| compound | theory | remark | energy barrier for migration of the pair formed by Mo on a Rh site and a Rh vacancy [eV] |
|---|---|---|---|
| Mo migration in bulk Rh | DFT-r2SCAN | this method missed its lab check | 2.20 |